Simulation summary

Task: estimate the r2SCAN+rVV10 result for monoclinic K$_{2}$LaNpTe$_{4}$ [P2/m].
Answer: average QTAIM atomic volume of K 22.5 Å³, average QTAIM atomic volume of La 23.7 Å³, average QTAIM atomic volume of Np 24.4 Å³ and average QTAIM atomic volume of Te 51.9 Å³

Task: estimate the DFT-r2SCAN result for monoclinic K$_{2}$TiSi$_{6}$O$_{15}$ [Cc].
Answer: average QTAIM atomic volume of K 21.5 Å³, average QTAIM atomic volume of Ti 6.7 Å³, average QTAIM atomic volume of Si 2.8 Å³ and average QTAIM atomic volume of O 17.4 Å³

Task: estimate the r2SCAN+rVV10 result for KCmSe2 [R-3m].
Answer: average QTAIM atomic volume of K 21.4 Å³, mean atomic basin volume of curium from Bader analysis 20.7 Å³ and average QTAIM atomic volume of Se 38.4 Å³

Q: What does DFT-r2SCAN give for orthorhombic ZrNi$_{5}$P$_{2}$ [Immm]?
A: The average QTAIM atomic volume of Zr is 13.5 Å³, the average QTAIM atomic volume of Ni is 11.2 Å³ and the average QTAIM atomic volume of P is 13.7 Å³.

Task: estimate the DFT-r2SCAN result for tetragonal Mg$_{4}$Ag$_{4}$Zn$_{3}$ [I4/mmm].
Answer: average QTAIM atomic volume of Mg 6.2 Å³, average QTAIM atomic volume of Ag 24.0 Å³ and average QTAIM atomic volume of Zn 22.5 Å³

Q: What does DFT-r2SCAN give for tetragonal CsTlPbF$_{4}$ [I4mm]?
A: The average QTAIM atomic volume of Cs is 37.8 Å³, the average QTAIM atomic volume of Tl is 33.2 Å³, the average QTAIM atomic volume of Pb is 20.8 Å³ and the average QTAIM atomic volume of F is 17.7 Å³.

Task: estimate the r2SCAN+rVV10 result for orthorhombic ZnSb$_{2}$O$_{3}$Cl$_{2}$ [Pnma].
Answer: average QTAIM atomic volume of Zn 10.7 Å³, average QTAIM atomic volume of Sb 21.3 Å³, average QTAIM atomic volume of O 13.7 Å³ and average QTAIM atomic volume of Cl 28.6 Å³

Q: What does DFT-r2SCAN give for hexagonal Ti$_{3}$RhPdIn$_{3}$ [P$\bar{6}$]?
A: The average QTAIM atomic volume of Ti is 11.2 Å³, the average QTAIM atomic volume of Rh is 21.4 Å³, the average QTAIM atomic volume of Pd is 21.6 Å³ and the average QTAIM atomic volume of In is 22.2 Å³.

Q: What does DFT-r2SCAN give for monoclinic SrBO$_{2}$(OH) [P2$_{1}$/c]?
A: The average QTAIM atomic volume of Sr is 17.3 Å³, the average QTAIM atomic volume of H is 1.4 Å³, the average QTAIM atomic volume of B is 1.7 Å³ and the average QTAIM atomic volume of O is 17.0 Å³.

Task: estimate the r2SCAN+rVV10 result for orthorhombic KYP$_{2}$Se$_{6}$ [P2$_{1}$2$_{1}$2$_{1}$].
Answer: average QTAIM atomic volume of K 23.5 Å³, average QTAIM atomic volume of Y 15.5 Å³, average QTAIM atomic volume of P 14.9 Å³ and average QTAIM atomic volume of Se 33.2 Å³

Task: estimate the DFT-r2SCAN result for CsNi2S3 [P-3m1].
Answer: average QTAIM atomic volume of Cs 37.0 Å³, average QTAIM atomic volume of Ni 11.8 Å³ and average QTAIM atomic volume of S 24.6 Å³

Task: estimate the DFT-r2SCAN result for CrCoNi14 [Amm2].
Answer: average QTAIM atomic volume of Cr 9.6 Å³, average QTAIM atomic volume of Co 10.7 Å³ and average QTAIM atomic volume of Ni 10.8 Å³